{"compound": "3C-SiC", "space_group": "F-43m", "system": "N on C's site next to a vacancy of C, 3C polytype, charge -1, Cs symmetry", "method": "r2SCAN meta-GGA", "mean separation of the defect's nitrogen atom from 3 neighbouring silicon atoms [Å]": 1.796, "total spin moment m_spin [Bohr magnetons]": 0}